Computed values

1. Ga3As2Sb in Cc: BLYP (remark: doubtful: the gap is so narrow that the bands may be crossed or inverted) computed smallest direct gap 0.064 eV